DFT results

## MgV2Cl6 (C2/m), sheet, 1 layer
DFT-LDA results
remark: not the ground state
largest local spin magnetic moment μ_spin: 2.823 μ_B

## UNI (P4/nmm), sheet, 1 layer
LDA+U results
largest local spin magnetic moment μ_spin: 1.633 μ_B

## Sc2ZnVO6 (scandium zinc vanadium oxide) (P1, #1)
GGA-PBEsol results
largest local spin magnetic moment μ_spin: 0.756 μ_B

## inverse Heusler Mn2CoAl (F-43m)
r²SCAN results
largest local spin magnetic moment μ_spin: 3.462 μ_B

## BrNdO (P4/nmm, #129), (100) slab, 4.0-Å-thick slab
GGA-PBEsol results
largest local spin magnetic moment μ_spin: 2.867 μ_B

## TaNbO5 (tantalum niobium oxide) (C2, #5), point defect N_O (site 2 of 6), with 10% nitrogen
r²SCAN results
remark: doubtful
largest local spin magnetic moment μ_spin: 0.553 μ_B

## Br2ClHK4 (P2/m, #10), point defect Se_Cl, 1 out of 4
AM05 results
remark: doubtful: differences from other cells or methods may come from unequal k-meshes, smearings or other settings
largest local spin magnetic moment μ_spin: 0.418 μ_B

## LiSc2RuO6 (lithium scandium ruthenium oxide) (P2_1/c, #14)
r²SCAN results
remark: not the ground state
largest local spin magnetic moment μ_spin: 1.753 μ_B